Within PBEsol+DMFT, Pd2NiAu in R-3m, rhombohedral is found to have a calculated band gap of 0.00 eV.
NbTi2SnS8 in C2, monoclinic was studied in HSEsol, where its density of states within about 0.4 eV of the Fermi level equals 0.234 states/eV per atom.
Fe6BGe2 in P-62m, hexagonal was studied in HSE, where its density of states within about 0.4 eV of the Fermi level equals 0.328 states/eV per atom, its spin polarisation near the Fermi level equals -25.39 % and its largest spin moment on one atom equals 2.863 μB.
Nb3W3Mo2 in Immm was studied in GGA-PBEsol, where its elastic Debye temperature equals 375.7 K.
A N-on-Se substitution (N_Se) (site 1 of 2) in 4Hb-tantalum diselenide (1 in every 24 substituted) was studied in HSE, where its density of states within about 0.4 eV of the Fermi level equals 0.456 states/eV per atom.
Within GGA-PBEsol, Zr6MnSnPb in P-6, hexagonal is found to have a bulk modulus of 111 GPa.
Within r²SCAN, a neutral Co monovacancy (V_Co) (next to 4 Ag, 4 Co and 4 Nb) in TiNbCo4Ag2 in P-4m2, tetragonal (supercell size: 32 atoms) (remark: doubtful) is found to have a density of states within about 0.4 eV of the Fermi level of 0.712 states/eV per atom, a spin polarisation near the Fermi level of -16.04 %, a net spin moment of the cell of 3.655 μB and a largest spin moment on one atom of 1.435 μB.
A neutral Mo-on-W antisite (8-fold site) in Ta2W3Mo2 in C2/m (28-atom cell) was studied in HISS, where its density of states within about 0.4 eV of the Fermi level equals 0.420 states/eV per atom.